Simulation summary

* orthorhombic KHSiO3 in #64: r2SCAN calculated density 2.48 g/cc
* Cs2CdZn3F12 in R-3m: r2SCAN minimum Zn–F interatomic distance 1.93 Å, minimum Cd–F interatomic distance 2.19 Å, minimum Cs–F interatomic distance 3.15 Å
* orthorhombic NpMgO4 in #65: r2SCAN+U EFG Vzz (Mg) -1.72 ×10²¹ V/m², asymmetry parameter η of the Mg EFG tensor 0.75, magnitude of CQ(Mg) 8.27 MHz, highest ν_NQR(Mg) 2.28 MHz
* ScFeGeH in P4/nmm: r2SCAN Js 0.62 T, spin polarization at EF 24 %
* cubic Sn3PbCl8 in #221: r2SCAN+rVV10 lead 6s occupation number per atom 2.0, DOS-weighted average of E − E_VBM over occupied Pb 6s states -6.37 eV, lead 6p occupation number per atom 1.2, tin 5s occupation number per atom 2.0, DOS-weighted average of E − E_VBM over occupied Sn 5s states -4.42 eV, tin 5p occupation number per atom 1.2
* triclinic Mn8NbSc3 in #1: r2SCAN rigidity modulus 61.2 GPa, Young's modulus E 141 GPa, Poisson's ratio 0.15, calculated density 5.65 g/cc, inverse volume compressibility 68.1 GPa, universal anisotropy index A^U 0.07
* monoclinic C7H13Cl2N3O2 in #4: r2SCAN+rVV10 conduction-band effective mass 5.80 m_0
* monoclinic Co(IO3)2·4H2O in #14: r2SCAN+rVV10 cobalt 3d occupation number per atom 7.2, DOS-weighted average of E − E_VBM over occupied Co 3d states -1.74 eV, hydrogen 1s occupation number per atom 0.3, DOS-weighted average of E − E_VBM over occupied H 1s states -8.71 eV, iodine 5p occupation number per atom 2.2, DOS-weighted average of E − E_VBM over occupied I 5p states -6.67 eV
* La3ZnAl3 in C2/m: r2SCAN lanthanum 5d occupation number per atom 2.2, centroid of the occupied La 5d PDOS (EF = 0) -1.50 eV, lanthanum 4f occupation number per atom 0.1, centroid of the occupied La 4f PDOS (EF = 0) -0.99 eV, zinc 3d occupation number per atom 9.9, centroid of the occupied Zn 3d PDOS (EF = 0) -7.16 eV
* tetragonal Au6MgGe in #139: r2SCAN density of states at the Fermi level 0.31 per eV per atom
* monoclinic C32H20Cl4Cu2N2O8 in #12: r2SCAN+rVV10 shifted to the HSE06 gap direct-transition absorption onset at α = 1 × 10⁴ cm⁻¹ 4.45 eV, calculated onset–gap separation (E_onset − E_gap) 0.56 eV, direct-transition absorption onset at α = 10 × 10⁴ cm⁻¹ 5.08 eV, absorption coefficient at 589 nm from direct transitions 0.00 per μm, ideal solar cell efficiency for a 0.5 μm thick absorber with direct absorption only 0.0 %
* K2UPuTe4 in P2/m: r2SCAN+rVV10 current spin polarization 100 %
* monoclinic Al7Pd4La3 in #12: r2SCAN rigidity modulus 36.1 GPa, Young's modulus E 96.1 GPa, Poisson's ratio 0.33, calculated density 6.17 g/cc, inverse volume compressibility 94.0 GPa, universal anisotropy index A^U 0.44
* monoclinic C2H3CuN4S in #14: r2SCAN+rVV10 shifted to the HSE06 gap refractive index in the long-wavelength limit 1.99, electronic contribution to the dielectric constant 3.95, index of refraction n for 589 nm light 2.06, double refraction at long wavelengths 0.234, birefringence at 589 nm 0.256, Abbe number (νd) 18
* cubic NpTbRb2O6 in #225: r2SCAN DOS effective mass md* of the conduction band 49 m_0, conduction band effective density of states Nc at 300 K 8.5e+21 per cm³, splitting between the lowest and second-lowest conduction bands 0.78 eV, hole effective mass 2.6 m_0, m*_DOS,h 24 m_0, valence band effective density of states Nv at 300 K 2.9e+21 per cm³
* tetragonal Pd3SrP in #99: r2SCAN optical dielectric constant (real part, 633 nm) 3.5, imaginary relative permittivity (2nk) at 633 nm 18
* monoclinic PdNa2H2F8 in #12: r2SCAN shifted to the HSE06 gap RI at 589 nm (almost normal to the bc plane) 1.59, b-axis refractive index at 589 nm 1.59, RI at 589 nm (6° from the c axis) 1.61
* monoclinic Mn2BiSrO6 in #8: r2SCAN+U calculated band gap of the insulating spin channel 3.34 eV
* tetragonal SnMoNb14 in #123: r2SCAN K0 175 GPa
* CdBrCl in R3m: r2SCAN+rVV10 EFG Vzz (Cl) -4.18 ×10²¹ V/m², asymmetry parameter η of the Cl EFG tensor 0.00, magnitude of CQ(Cl) 8.26 MHz, highest ν_NQR(Cl) 4.13 MHz
* rhombohedral AgPtMgBa in #160: r2SCAN L* (CIELAB colour) 77, CIE a* 1, CIELAB b* 11, CIE 1976 a,b chroma 11
* triclinic Ni2Mn3FeP6O24 in #1: HSE06 calculated direct band gap 2.12 eV
* monoclinic RhYSi in #14: r2SCAN ⟨V_Bader⟩(Y) 15.0 Å^3, ⟨V_Bader⟩(Rh) 23.0 Å^3, ⟨V_Bader⟩(Si) 17.6 Å^3
* triclinic C22H30N12NiO8 in #2: r2SCAN+rVV10 Js 0.036 T
* monoclinic Ti2TlBr6 in #12: r2SCAN+U+rVV10 minimum Ti–Br interatomic distance 2.61 Å, minimum Tl–Br interatomic distance 3.23 Å
* trigonal Ta2PaK3O9 in #164: r2SCAN DOS effective mass md* of the conduction band 4.0 m_0, conduction band effective density of states Nc at 300 K 2e+20 per cm³, splitting between the lowest and second-lowest conduction bands 0.00 eV, hole effective mass 2.1 m_0, m*_DOS,h 8.3 m_0, valence band effective density of states Nv at 300 K 6e+20 per cm³
* tetragonal Ru2CoV3 in #123: r2SCAN vanadium 3d occupation number per atom 3.8, centroid of the occupied V 3d PDOS (EF = 0) -2.53 eV, cobalt 3d occupation number per atom 7.7, centroid of the occupied Co 3d PDOS (EF = 0) -2.80 eV, ruthenium 4d occupation number per atom 7.3, centroid of the occupied Ru 4d PDOS (EF = 0) -3.53 eV
* tetragonal Ru2YP2 in #139: r2SCAN rigidity modulus 107 GPa, Young's modulus E 266 GPa, Poisson's ratio 0.24, calculated density 7.54 g/cc, inverse volume compressibility 167 GPa, universal anisotropy index A^U 0.31
* Lu7Ni2Te2 in Imm2: r2SCAN Lu-5d N(EF) per eV per Lu atom 0.86, Lu-4f N(EF) per eV per Lu atom 0.002, Ni-3d N(EF) per eV per Ni atom 0.27, Te-5s N(EF) per eV per Te atom 0.010, Te-5p N(EF) per eV per Te atom 0.050
* rhombohedral Al2ZrSc4 in #166: r2SCAN volume dependence of the magnetic moment, ∂ln m/∂ln V 6.51, inverse volume compressibility 69.0 GPa
* hexagonal Pt3PdSrB in #191: r2SCAN stiffness coefficient c11 246 GPa, stiffness coefficient c12 113 GPa, stiffness coefficient c13 108 GPa, stiffness coefficient c33 275 GPa, stiffness coefficient c44 46.5 GPa
* cubic GaAuCuMg in #216: r2SCAN L* (CIELAB colour) 84, CIE a* -1, CIELAB b* -6, CIE 1976 a,b chroma 6